Computed values

Ir migration by the interstitial mechanism in Ta2N (space group P-31m) was studied in optB86b-vdW on r2SCAN geometries (remark: not checked against measurements; a lower, disordered structure isn't counted), where its migration barrier within the (001) plane equals 1.06 eV, its migration barrier in all three dimensions equals 1.99 eV and its dissolution energy of Ir at the rate-limiting saddle point (reference: bulk iridium) equals 7.39 eV.

the reaction Rh(CH2CHCH2)(CO)* → Rh(CO)* + CH2CHCH2* on Al/Rh-terminated RhAl(110) precovered with 4.9 AlCl per nm² (supercell area of 1.01 nm²) was studied in harmonic transition-state theory on r2SCAN+rVV10//rev-vdW-DF2 (remark: the same calculation in rev-vdW-DF2 missed its lab check on clean surfaces' barriers; an adsorbed state may be short-lived), where its log10(k1/s⁻¹), forward step, T = 200 °C equals 7.6, its log10(k1/s⁻¹), forward step, T = 300 °C equals 8.6 and its log10(k1/s⁻¹), forward step, T = 400 °C equals 9.3.

Within rev-vdW-DF2//r2SCAN+rVV10, the ligand transfer F* + SiCl2(CH3)2 → Cl* + SiFCl(CH3)2, which hands Cl to a top Ga atom (originally bonded to 3 F and 2 O) on (010) surface of fluorinated β-Ga2O3, 11.6 F atoms/nm² (1.37 nm² supercell) (remark: not checked against measurements; the ligand ends on another atom; the surface is metastable, as it has a lower form) is found to have an energy change of reaction, separated reactants to products after desorption of -0.76 eV and a ΔE_des of the gaseous product of 0.22 eV.

Within rev-vdW-DF2 on r2SCAN+rVV10 geometries, the reaction Sr-O + NH3 → Sr-NH2 + H-O of one molecule with one Sr-O bond in amorphous SrTiO3 (mean over 3 typical bonds) (remark: barely checked against measurements; a learned potential made the glass; probably about 0.2 eV too low, to judge by coupled cluster on molecules; the search is unsure in glasses with a metal; at some sites the attacked bond doesn't fully break) is found to have a transition state energy ETS (referenced to the free gas and pristine glass) of 1.78 eV.

Within LAK on r2SCAN geometries, a Zn atom (bonded to 4 O; 3.88 Å from the defect) at an O vacancy (charge 0; the missing O was bonded to 4 Zn; nearest metals Zn at 1.4 Å, Zn at 1.6 Å, Zn at 1.7 Å, Zn at 2.3 Å and Zn at 3.1 Å) in amorphous In-Zn oxide (In:Zn = 1:2) (remark: such values missed their lab check; a learned potential made the glass) is found to have a ⁶⁷Zn NQCC (C_Q) of 34.5 MHz.

Within rev-vdW-DF2, the band of the bend of OH bonded to Si (the highest in wavenumber of 3 such; 2 modes per cell) at the reacting site after the step Ge-O-H* + HfCl4 → Ge-O-HfCl3* + HCl (earlier: GeCl4 binds at O-H and loses Cl as HCl, then H2O replaces the grafted group's Cl with OH, releasing HCl (three times)) on α-cristobalite SiO2(101) with a single-silanol density of 4.9 nm⁻² (1.6 nm² surface cell) (remark: such values missed their lab check in r2SCAN+rVV10; the product may have lower forms) is found to have an intensity-weighted band center in the harmonic approximation of 1039 1/cm.

Within r2SCAN with semicore states, an O atom (bonded to 4 In at 2.06 to 2.39 Å) in glassy In2O3 (no defects, quench #6) (remark: such values missed their lab check; a learned potential made the glass) is found to have a ¹⁷O quadrupole coupling C_Q (eQV_zz/h) of -1.63 MHz.

Within r2SCAN with HSE06 band edges, an Ag interstitial defect in cubic ordered Ga0.875Al0.125As (space group No. 216) (ordered alloy, at the chemical-potential limit that minimizes the defect formation energy, μ_Ag = 0 eV referenced to the element) (remark: a lower state may be missing; not checked against measurements) is found to have an E_f(q = +1, EF = E_VBM) of 1.37 eV and a formation energy with the Fermi level at midgap of 2.11 eV.

Within r2SCAN+rVV10, a shorted MIM capacitor with a wurtzite AlN(0001) dielectric and Pt(111) electrodes (8 cation planes thick, fcc Pt strained to fit the film, abrupt single-domain model, with 1 N added for each outermost cation at its top interface, polarized away from the top interface, planes counted from the interface that the polarization points away from) (remark: not checked against measurements; an electrode reconstructed) is found to have an out-of-plane polar off-centering of cations relative to anions in cation plane 7 of 0.58 angstrom and an out-of-plane polar off-centering of cations relative to anions in cation plane 8 of 0.62 angstrom.

Within r2SCAN-D4/SMD//B3LYP-D4, the reaction of [SiF3(BH3)]⁻ with HF in water to give [BH4]⁻ and SiF4 (undissociated solutes at 1 mol L⁻¹ in pure water, no explicit solvent molecules) (remark: checked against only a few measurements; the continuum hydrates HF too weakly; continuum solvation is poor at so high a charge) is found to have a ΔG_rxn at 25 °C of -69.9 kJ/mol.

The reaction O-H* + FeCp2 → O-Fe(C5H5)* + CpH (first ligand exchange) on monoclinic HfO2(-111) with hydroxyl coverages of 2.3 OH/nm² (terminal) and 2.3 OH/nm² (bridging) (1.31 nm² supercell) was studied in ωB97M-V//r2SCAN+rVV10 (remark: r2SCAN+rVV10 missed its lab check on barriers; a spin crossing wasn't calculated; its electronic state is in doubt; the path was followed in a higher electronic state), where its activation barrier from the adsorbed state equals 2.04 eV, its TS energy vs. separated reactants equals 1.15 eV, its reverse activation barrier measured from the adsorbed final state equals 0.49 eV and its overall kinetic barrier for reaction and desorption (largest cumulative climb between any state and a later one) equals 2.04 eV.

A Cl atom (bonded to Ga of the surface; accepting an H bond from N) of reacted SiMe3Cl (split into C3H9FSi (with F from the slab, with no bond to the surface) and Cl (on Ga)) on GaN(10-10), with one F on each top Ga and one H on each top N (at a coverage of 1.01/nm²) was studied in r2SCAN ΔSCF on r2SCAN+rVV10 geometries (remark: its lab check passed, but had no case like this; other products may be lower), where its Cl 2p3/2 core ionization energy (relative to the vacuum level of the surface with no adsorbate, calibrated using one experimental peak) equals 205.02 eV.

The removal of one surface atom as CCl4(g) on initially bare diamond(100), with symmetric dimers (2×1), after adsorbing 19.8 Cl per nm² (1.01 nm² cell) was studied in r2SCAN+rVV10 (remark: not checked against measurements; a rebuilt layer, which a real surface needn't reach; an upper bound; r2SCAN+rVV10's magnetism here may be an artefact), where its removal energy at the easiest site found, with any ligands taken from the surface equals 1.72 eV.

Within rev-vdW-DF2, CH3O adsorbed on Ir(211) precovered with 1.6 hfac per nm² (1.82 nm² cell, hfac: hexafluoroacetylacetonate) (remark: this method missed its lab check on clean surfaces; the clean surface's cell may differ in width) is found to have a change in adsorption energy relative to the clean surface (positive = weaker binding) of -0.21 eV.

Within rev-vdW-DF2, the band of the Si-H stretch of SiH bonded to three Mo (2 modes per cell) at the reacting site after the step Si2H6 → SiH3* + SiH3* on bare Mo(110) (1.1 nm² cell) (remark: such values missed their lab check in r2SCAN+rVV10; the product may have lower forms) is found to have an intensity-weighted band center in the harmonic approximation of 2124 1/cm.

F⁻ attack on a HfF3-OHf(OH)3 cluster representing HfO2 with Hf–O bond rupture in aqueous medium (explicit solvation by 3 further H2O, 1 mol dm⁻³ etchant, mechanism in which the metal first coordinates the new ligand) was studied in ωB97M-V/SMD//B3LYP-D4 (remark: this method missed its lab check; the change with temperature is unreliable; the metal has fewer neighbors than in many solids, so may react far more easily than its film; the metal may hold too few waters; ωB97M-V's barriers on metals are below measured ones; forms with a further bridge, which can be much lower, were left out), where its overall free-energy barrier ΔG‡ (80 °C, largest climb from the reactants or any earlier minimum) equals 72.0 kJ/mol and its log10(k_Eyring/s⁻¹) per bond at 80 °C with 1 mol/L etchant equals 2.2.

A substitutional Ge impurity at the Zn site in zinc-blende ZnSe (defect charge of +2) was studied in r2SCAN, where its on-site IFC of Ge (isotropic) equals 12.2 eV/Å².

Within r2SCAN+rVV10, the reaction Sn-O + H2 → Sn-H + H-O of one molecule with one Sn-O bond in SnO2 with an amorphous structure (TS for attack on Sn at one typical site: 2.03 Å bond, Sn with 6 O neighbors, leaving O with 3 Sn neighbors, angles to the bond 107° and 127°) (remark: a learned potential made the glass; reducing the cations instead may be far more favourable; the attacked bond doesn't fully break) is found to have a Bader charge on Sn at the site of attack of 2.48 e, a partial charge (Bader) on the leaving O of -1.25 e, a Bader charge on the attacking H atom of the molecule of -0.36 e and a Bader charge on the transferred H atom of 0.42 e.

Within rev-vdW-DF2 with spin-orbit coupling, a parallel bilayer of H-WTe2 on ZrS2 in AbC BcB stacking (atomic planes listed from the bottom, A/B/C for anions, layers strained to share one in-plane unit cell) (remark: not checked against measurements; rough, as the gap is nearly or fully closed) is found to have a valence-band maximum (VBM) at K vs. vacuum above the slab of -4.700 eV, a share of the VBM partial charge density in layer 1 from the bottom of 0.00 %, a share of the VBM partial charge density in layer 2 from the bottom of 100 %, a conduction band edge at M with respect to the vacuum level above the slab of -4.938 eV, a share of the CBM partial charge density in layer 1 from the bottom of 97 % and a share of the CBM partial charge density in layer 2 from the bottom of 3 %.

one magnesium atom on an unsupported, defect-free monolayer of GaS was studied in HSE06+rVV10 on r2SCAN+rVV10 geometries (remark: not checked against measurements; the highest hop lies on one face, not in the crossing), where its ΔE‡ for passage through the sheet, relative to the landing site equals 1.46 eV.

an isolated Rh atom dissolved in a-SiOₓ of composition x = 1.5 (charge state -1, averaged over the lowest-energy site in each cell) was studied in r2SCAN (remark: this method missed its lab check; the glass is a bond-switching model), where its separation of the rhodium atom from its closest neighbor equals 2.23 angstrom.

The reaction In(CH3)2* → InCH3* + CH3* (decomposition of an adsorbed fragment; the group's CH3 moves to a surface In atom that is three or more bonds from its site, and its In atom bonds to a surface N atom that is two bonds from its site) at two bonded surface atoms (In-H and N-In(CH3)2) on otherwise bare InN(10-10) (1.61 nm² supercell) was studied in rev-vdW-DF2//r2SCAN+rVV10 (remark: not checked against measurements; the initial surface has a lower form; the surface rearranged as it relaxed), where its reaction energy equals -0.27 eV and its reaction energy into the product at the optimal site identified equals -1.07 eV.

Within rev-vdW-DF2, the HfSSe/SnS2 heterobilayer (HfSSe on top, ordered Se-Hf-S from the bottom) under interlayer sliding from AbC AcB to AbC BaC stacking (atomic planes listed from the bottom, A/B/C for anions, layers strained to share one in-plane unit cell) (remark: not checked against measurements) is found to have a cell parameter a of 3.675 angstrom, a change in the potential step ΔV = V(vacuum above) − V(vacuum below) of -137.1 mV and a 2D switchable OOP polarization (half the absolute change in dipole moment per area) of 0.607 pC/m.

Ca migration by the vacancy mechanism in Ni2Al3 (space group P-3m1) (on Ni's site, paired with a vacancy of Ni) was studied in RPBE on r2SCAN geometries (remark: not checked against measurements; the host rearranges differently round the pair and the lone vacancy; in the lowest pair an atom of Al has filled the Ni vacancy and left its own site empty), where its solute–vacancy binding energy (positive = attractive) equals 2.47 eV.